Simulation summary

crystal  symmetry  functional  remark  E_form [eV per atom]
SrMg2Zn2Ga2  R-3m  HSE06 hybrid DFT  doubtful: it includes the strain energy of another functional's geometry  -0.29
MgZn3Se2Te2  P3m1  vdW-DF2  -  -0.72
Nb6IrPt  Pm-3  r2SCAN meta-GGA  -  -0.49
CuNb2S5O  P1  HSE06 hybrid DFT  -  -0.85
ZrMoSe4  C2/m  rVV10  -  -0.77
BaRaCaSeO6  F-43m  vdW-DF2  -  -2.36
CaYTeSe  R3m  TPSS  doubtful: it includes the strain energy of another functional's geometry  -1.78
YMn2Ga2C  P4/mmm  SCAN+rVV10  doubtful: it includes the strain energy of another functional's geometry  -0.45